Calculated properties

orthorhombic NbW3 (space group Immm, orthorhombic) by PBEsol -> speed of sound (shear waves, polycrystal) 2.791 km s⁻¹, Debye temperature ΘD from the average sound velocity 367.9 K
HfNiSi4 (space group R-3m), on the lattice of TiNiSi4 by HSE12s (remark: doubtful: the average over energy may be far from the value at the Fermi level itself, and can even change the other way) -> electronic density of states near the Fermi level (within about 0.2 eV) 0.230 states/eV per atom
monoclinic As3BiCd2Pb2 (space group C2, monoclinic) by HSE06 -> average volume per atom 32.0 Å³ per atom
orthorhombic tantalum pentoxide (Ta2O5) (space group Cmmm, orthorhombic), +3% [001]/[100] shear strain by r2SCAN -> lowest zone-centre optic mode frequency (negative when imaginary) -33.63 1/cm, average high-frequency dielectric constant 4.889, long-wavelength index of refraction (isotropic average) 2.211 [expt.: unstrained Ta2O5 (phase not stated): electronic permittivity 4.84 (refractive index squared), refractive index 2.24 (single crystal, at 514.5 nm)]
CaLaCoNi (space group Amm2) by PET-OMat-S (machine-learned potential) -> B0 41 GPa
cubic Ca2CuSi (space group Fm-3m, cubic), in the Ca2AgSi lattice by vdW-DF-cx -> electronic density of states near the Fermi level (within about 0.2 eV) 0.459 states/eV per atom, average electron speed at the Fermi level 5.078 10⁵ m/s
tetragonal CoGaMg (space group I4mm, tetragonal) by PBEsol -> net spin moment 0.15 Bohr magnetons per atom
monoclinic Hg3PbSe3Te (space group Cm, monoclinic) by TASK (remark: doubtful) -> hole conductivity effective mass (directional harmonic mean) 1.397 m₀
tetragonal AgHfTi (space group P4/nmm, tetragonal) by r2SCAN -> average volume per atom 18.7 Å³ per atom
monoclinic HgPb3Te4 (space group Pm, monoclinic) by TM -> hole conductivity effective mass (directional harmonic mean) 0.349 m₀
trigonal CsF6KTi (space group P312, trigonal) by PBEsol -> G_VRH 6.88 GPa, VRH Young's modulus 18.23 GPa, c11 35.74 GPa, c12 22.85 GPa, c13 10.66 GPa
rhombohedral MgPdSrZn (space group R3m, rhombohedral) by AM05 -> average volume per atom 24.0 Å³ per atom
orthorhombic CuNi2Ta (space group Pmmm, orthorhombic) by HSE06 -> electronic density of states near the Fermi level (within about 0.2 eV) 0.540 states/eV per atom, average electron speed at the Fermi level 4.781 10⁵ m/s, G_VRH 52.26 GPa, VRH Young's modulus 144.0 GPa, Poisson's ratio (Hill) 0.377, longitudinal wave speed cL in a polycrystal 4.717 km s⁻¹
In5N4P (space group R3m), at 5 GPa by LDA -> electronic density of states near the Fermi level (within about 0.2 eV) 0.063 states/eV per atom
tetragonal Al5NiPd4 (space group P4/mmm, tetragonal) by HSE06 -> electronic density of states near the Fermi level (within about 0.2 eV) 0.252 states/eV per atom
cubic MoTiV2 (space group F-43m, cubic) by r2SCAN (remark: doubtful) -> ρ(300 K) 42.9 μΩ-cm
cubic InIr2Ta (space group Fm-3m, cubic) by MACE-MPA-0 (machine-learned potential) -> lowest zone-centre optic mode frequency (negative when imaginary) 73.37 1/cm
tetragonal LiS2Y (space group I41/amd, tetragonal), (001) in-plane biaxial strain of +1.6%, no out-of-plane cell relaxation by Hartree-Fock -> calculated minimum direct energy gap 9.319 eV
MgTiAuZn (space group F-43m) by LDA -> electronic density of states near the Fermi level (within about 0.2 eV) 0.522 states/eV per atom, average electron speed at the Fermi level 3.924 10⁵ m/s, G_VRH 54.50 GPa, VRH Young's modulus 143.5 GPa, c11 161.0 GPa, c12 114.9 GPa
Pb4ZnS3Se2 (space group I4mm) by optB88-vdW -> hole conductivity effective mass (directional harmonic mean) 0.990 m₀
monoclinic GaInS2Te (space group Cc, monoclinic) by PBEsol -> average high-frequency dielectric constant 6.628, long-wavelength index of refraction (isotropic average) 2.575
monoclinic ordered Si0.5Ge0.125Sn0.375 (space group Cm, monoclinic), ε_[100] = -1%, uniaxial by r2SCAN (remark: doubtful: the gap is so narrow that the bands may be crossed or inverted) -> calculated band gap 0.03 eV
monoclinic AgCa4Pd4Zn (space group C2/m, monoclinic) by LDA (remark: doubtful: it includes the strain energy of another functional's geometry) -> E_form -0.64 eV/atom
Y2Ir2Zn (space group Immm) by PBEsol -> lowest zone-centre optic mode frequency (negative when imaginary) 90.75 1/cm, total EPC strength λ 0.373, electron mean free path (EMFP) at 300 K 7.063 nm
rhombohedral HfN2Sc2 (space group R-3m, rhombohedral) by HSE06+D3(BJ) (remark: without LO-TO splitting) -> maximum zone-center phonon frequency (no LO-TO splitting) 543 1/cm
trigonal H6K2Sn (space group P-3m1, trigonal) by HSE06 -> calculated minimum direct energy gap 2.183 eV
monoclinic O8Ru4Ti (space group C2/m, monoclinic) by rev-vdW-DF2 (remark: doubtful: it includes the strain energy of another functional's geometry) -> E_form -1.30 eV/atom
tetragonal S2SeZn3 (space group P-4m2, tetragonal) by PET-OMat-S (machine-learned potential) -> E_form -0.78 eV/atom
zinc-blende boron nitride by rVV10 -> calculated band gap 4.68 eV [expt.: band gap 6.1 eV (zinc blende, indirect)]
monoclinic S3ScY (space group C2/m, monoclinic) by r²SCAN+rVV10 (remark: doubtful) -> electron band mass 0.72 m₀
orthorhombic GeRu6Sn2Zr3 (space group Immm, orthorhombic) by LDA -> electronic density of states near the Fermi level (within about 0.4 eV) 0.215 states/eV per atom, energy relative to the composition-weighted average of ZrRu2Sn and ZrRu2Ge in their Fm-3m forms 9.709 meV/atom
hexagonal iridium monoboride (IrB) (space group P-6m2, hexagonal) by PBEsol -> D_calc 15.85 g/cm³, average nearest-neighbor distance 2.203 Å, a 3.018 Å, c lattice constant 2.696 Å, minimum Ir–neighbor distance d_min 2.203 Å [expt.: a = 2.815, c = 2.823 Å (WC type)]